Computed values

* YSc2InN4 (I-4m2), (100) surface, 11.6 Å film: PBEsol ionization energy 3.8 eV
* Li₂NbBiO₆ (R3̄), (112̄0) surface, t_film = 10.4 Å: PBEsol ionization energy 7.2 eV
* Pb₅S₂Se₂Te (R3̄m), (112̄0) surface, t_film = 4.3 Å: HSE03 ionization energy 5.0 eV
* α-quartz SiO2 (P3221), (0001) surface, 5.5 Å film: PBEsol ionization energy 8.3 eV; vs lab value: SiO2 (amorphous): ionisation energy 9.4 eV
* Sn₂GeSi₃P₆, two-dimensional (2D) nanosheet: PBEsol (remark: doubtful) ionization energy 5.6 eV
* MgCd4S4Te (I-4m2), (100) surface, 8.6 Å film: PBE ionization energy 5.3 eV
* Ga₂AlSb₃ (Imm2), (1 0 0) surface, t_film = 8.7 Å: r2SCAN ionization energy 4.9 eV
* Al₂PAs (Pmn2₁), (1 1 0) surface, t_film = 13.6 Å: PBEsol ionization energy 5.5 eV
* BaCa₂S₃ (P3̄m1), (112̄0) surface, t_film = 8.3 Å: HSE06@PBE ionization energy 4.9 eV
* ferroelectric LiTaO₃, (112̄0) surface, t_film = 10.3 Å: PBEsol ionization energy 6.8 eV
* InAs, slab cut parallel to the (110) plane, t ≈ 13 Å, outermost As atoms replaced with Sb: LDA ionization energy 4.7 eV
* In₂AlSb₃ (I4̄m2), (1 0 0) surface, t_film = 4.5 Å: PBE+D3(BJ) ionization energy 4.7 eV
* 1T-HfSe₂ (P3̄m1), two-dimensional (2D) nanosheet, 1 layer thick: PBE ionization energy 5.5 eV
* wolframite-type ScTaO4 (P2/c), (010) surface, 5.7 Å film: r2SCAN+D3(BJ) ionization energy 7.6 eV
* MoSe2, sheet: r2SCAN+rVV10 ionization energy 5.6 eV
* Sr4PdPb (Pmn21), (100) surface, 8.0 Å film: vdW-DF-cx ionization energy 1.5 eV